Computed values

Calculations on a $\mathrm{Zr_{Mg}}$ center in chalcopyrite magnesium silicon phosphide (site fraction 1/10) with DFT-r2SCAN yield a net spin moment of the cell of 1.998 μB and a largest spin moment on one atom of 0.886 μB.
Calculations on a (100)-oriented SrCo$_{2}$Ga$_{2}$ surface in I4/mmm, no. 139 (4.1 Å thick) with r²SCAN+SOC yield a density of states within about 0.2 eV of the Fermi level of 0.563 states/eV per atom, a largest spin moment on one atom of 1.766 μB and a largest orbital moment on one atom, in size of 0.087 μB.
Calculations on a $\mathrm{Zn_{Mg}}$ center in AlB2-type magnesium diboride in P6/mmm, no. 191 (site fraction 1/24) with DFT-HSE06 yield a density of states within about 0.4 eV of the Fermi level of 0.171 states/eV per atom.
With DFT-r2SCAN, we obtain for L1₂-ordered Pt$_{3}$Ag a density of states within about 0.2 eV of the Fermi level of 0.855 states/eV per atom.